Calculated properties

Q: What does harmonic transition-state theory on RPBE//rev-vdW-DF2 give for Mo(NH₃)Cl₃* dissociation to MoCl₃* + NH₃* on β-Mo₂N(001) (Mo/N termination) (remark: the program warned about an electronic state; the barrier may be far too high, as the path may not begin at the reactant's lowest pose)?
A: The log10(k_rev/s⁻¹) at 300 °C, per site at unit coverages is 6.1.

Task: estimate the harmonic transition-state theory on RPBE//rev-vdW-DF2 result for the reaction Al(acac)(CH3)2* → Al(CH3)2* + acac* on Rh(211) (acac: acetylacetonate) (remark: only an estimate, as no saddle converged).
Answer: log10(k_rev/s⁻¹) at 300 °C, per site at unit coverages 1.9 and log10 of the reactive uptake coefficient per gas-surface collision at T = 300 °C -16.1

Task: estimate the harmonic transition-state theory on r²SCAN+rVV10//rev-vdW-DF2 result for Si₂H₆* → 2 SiH₃* on F-precovered Mo(110) (7.1 F/nm²) (1.12 nm² cell) (remark: the same calculation in rev-vdW-DF2 missed its lab check on clean surfaces' barriers; the layer rearranges into a higher form than its reference, and a lower one may exist; an adsorbed state may be short-lived; further bonds break past the saddle).
Answer: log10(k_rev/s⁻¹) at 300 °C, per site at unit coverages -2.1

Task: estimate the harmonic transition-state theory on optB88-vdW//rev-vdW-DF2 result for the reaction H2O* + O* → 2 OH* on Si-terminated tetragonal MoSi2(112) precovered with 14.5 O per nm² (1.24 nm² cell) (remark: the same calculation in rev-vdW-DF2 missed its lab check on clean surfaces' barriers; the surface itself rearranges; the layer rearranges into a lower form than its reference; the layer has a lower arrangement that the search missed; may include a further rebuilding of the surface).
Answer: log10(k_rev/s⁻¹) at 300 °C, per site at unit coverages 10.3

Q: What does harmonic transition-state theory on RPBE//rev-vdW-DF2 give for HF(ads) → F(ads) + H(ads) on Ru(0001) with 9.8 F atoms per nm² preadsorbed (1.02 nm² cell) (remark: the barrier may be too high, as the path starts above the reactants' lowest state; the layer rearranges into a higher form than its reference, and a lower one may exist)?
A: The log10(k_rev/s⁻¹) at 300 °C, per site at unit coverages is 4.1 and the log10 of the reactive sticking coefficient at 300 °C, neglecting site blocking by the layer is -14.0.

Task: estimate the harmonic transition-state theory on rev-vdW-DF2 result for Al(CH₃)₃Br* → Al(CH₃)₃* + Br* on Al/Sc-terminated Al₃Sc(111) (remark: this method missed its lab check on barriers).
Answer: log10(k_rev/s⁻¹) at 300 °C, per site at unit coverages 9.0

Q: What does harmonic transition-state theory on optB88-vdW//rev-vdW-DF2 give for the reaction SiHOCH3* → CH3O* + SiH* on Si-terminated NbSi2(10-12) (remark: the same calculation in rev-vdW-DF2 missed its lab check on barriers)?
A: The log10(k_rev/s⁻¹) at 300 °C, per site at unit coverages is 7.1.

Q: What does harmonic transition-state theory on optB88-vdW//rev-vdW-DF2 give for the reaction Al(CH3)2Cl* → Al(CH3)2* + Cl* on Al/Co-terminated CoAl(110) (remark: the same calculation in rev-vdW-DF2 missed its lab check on barriers; it probably has a faster way to split; no saddle was found on the path)?
A: The log10(k_rev/s⁻¹) at 300 °C, per site at unit coverages is 11.3 and the log10 of the reactive uptake coefficient per gas-surface collision at T = 300 °C is 0.0.

Q: What does harmonic transition-state theory on RPBE//rev-vdW-DF2 give for I atom transfer from adsorbed SiBrI₃ to the Si-terminated C54-TiSi₂(111) surface, leaving SiBrI₂*?
A: The log10(k_rev/s⁻¹) at 300 °C, per site at unit coverages is 1.3 and the log10 of the reactive uptake coefficient per gas-surface collision at T = 300 °C is -10.7.

Task: estimate the harmonic transition-state theory on rev-vdW-DF2 result for adsorbed Al(C₂H₅)₃Cl + adsorbed Cu → adsorbed Al(C₂H₅)₂Cl + adsorbed Cu(C₂H₅) on Al-terminated θ-CuAl₂(001) (remark: this method missed its lab check on barriers; the path may rise further; only an estimate, as no saddle converged).
Answer: log10(k_rev/s⁻¹) at 300 °C, per site at unit coverages 4.8

Task: estimate the harmonic transition-state theory on optB88-vdW//rev-vdW-DF2 result for the reaction HCl* + O* → OH* + Cl* on Ni/Si-terminated NiSi(111) precovered with 10.4 O per nm² (1.16 nm² cell) (remark: the same calculation in rev-vdW-DF2 missed its lab check on clean surfaces' barriers; the surface itself rearranges; the layer rearranges into a lower form than its reference; an adsorbed state may be short-lived; the layer has a lower arrangement that the search missed; the layer rearranges into a higher form than its reference, and a lower one may exist; the search may have missed a lower arrangement of the layer; may include a further rebuilding of the surface).
Answer: log10(k_rev/s⁻¹) at 300 °C, per site at unit coverages 7.2

Task: estimate the harmonic transition-state theory on rev-vdW-DF2 result for the formation of AlH* and N(CH₃)₃* from AlH(N(CH₃)₃)* on the (111)-oriented Ir surface (remark: this method missed its lab check on barriers; the barrier may be far too high, as the path may not begin at the reactant's lowest pose).
Answer: log10(k_rev/s⁻¹) at 300 °C, per site at unit coverages 6.2

Task: estimate the harmonic transition-state theory on optB88-vdW//rev-vdW-DF2 result for Al(CH₃CH(CH₂)CH₃)2Cl* decomposition to Al(CH₃CH(CH₂)CH₃)Cl* and CH₃CH(CH₂)CH₃* on the Al-terminated (110) surface of Al₃Ta (remark: the same calculation in rev-vdW-DF2 missed its lab check on barriers).
Answer: log10(k_rev/s⁻¹) at 300 °C, per site at unit coverages 11.4 and log10 of the reactive uptake coefficient per gas-surface collision at T = 300 °C 0.0

Task: estimate the harmonic transition-state theory on optB88-vdW//rev-vdW-DF2 result for the reaction NH3* + O* → NH2* + OH* on Co/Si-terminated CoSi(100) (remark: the same calculation in rev-vdW-DF2 missed its lab check on barriers).
Answer: log10(k_rev/s⁻¹) at 300 °C, per site at unit coverages 5.6

Q: What does harmonic transition-state theory on RPBE//rev-vdW-DF2 give for SiCl₂I₂* → SiCl₂I* + I* on the Si-terminated tetragonal WSi₂(112) surface?
A: The log10(k_rev/s⁻¹) at 300 °C, per site at unit coverages is 4.5 and the log10 of the reactive uptake coefficient per gas-surface collision at T = 300 °C is -1.0.

Q: What does harmonic transition-state theory on rev-vdW-DF2 give for the reaction C₂H₅* → CH₃* + CH₂* on Al-terminated γ-TiAl(110) (remark: this method missed its lab check on barriers; a lower minimum than the products' lies just after the saddle)?
A: The log10(k_rev/s⁻¹) at 300 °C, per site at unit coverages is -0.1.